Computed values

1. MoS$_4$W, freestanding sheet: PBEsol unit-cell parameter a 3.144 Å, unit-cell edge length b 5.445 Å, nearest-neighbor distance averaged over all atoms 2.394 Å, separation of the outermost nuclei along the surface normal 3.126 Å, d$_{min}$(Mo–first shell) 2.393 Å, longest Mo bond length in the first coordination shell 2.398 Å
2. InN$_2$P in P3m1, No. 156: vdW-DF-C09 V/N 14.0 A^3/atom
3. As$_7$Ga$_4$In$_4$Sb in Amm2, No. 38, -0.8% uniaxial strain along [100]: PBEsol longest Ga bond length in the first coordination shell 2.599 Å, mean lateral strain ε$_{lat}$ 0.216 %
4. KLaO$_6$Sn$_2$ in P4/mmm, No. 123, +2.4% biaxial strain in the (001) plane: RPBE+D3 V/N 14.4 A^3/atom
5. CaNi$_5$ in P6/mmm, No. 191: PBEsol net magnetization 0.35 μB per atom
6. As$_2$Li$_2$Mg$_3$Se in P4/mmm, No. 123: PBE unit-cell parameter a 3.904 Å, cell parameter along the c axis 9.950 Å, ρ 3.455 g/cm³, nearest-neighbor distance averaged over all atoms 2.682 Å
7. AlN$_4$Sc$_3$ in Pm, No. 6, -3% biaxial strain in the (010) plane: HSE06 calculated band gap 1.95 eV
8. Ge$_3$HfN$_8$SiSn in Pm, No. 6, +0.75% uniaxial strain along [100]: PBE V/N 13.8 A^3/atom